Si(100)-(2×1), with one NH2 and one H on each dimer, and every NH2 on the same side of the row versus amorphous SiO2 with 4.1 OH per nm², initial uptake of (cyclopentadienyl)tris(dimethylamido)hafnium with no inhibitor, at 10 Pa precursor; transition-state theory on r2SCAN+rVV10 (no better than guessing on published processes) (remark: this method missed its lab check on sticking probabilities; first steps on ideal surfaces, not a film's selectivity; one patch of a glass that a learned potential made; the slab has a lower form; this approach missed its lab check on selectivity); common logarithm of the ratio of the uptake rate on nitrided Si to that on SiO₂ at 150 °C: -6.3; common logarithm of the ratio of the uptake rate on nitrided Si to that on SiO₂ at 250 °C: -6.8; common logarithm of the ratio of the uptake rate on nitrided Si to that on SiO₂ at 350 °C: -7.1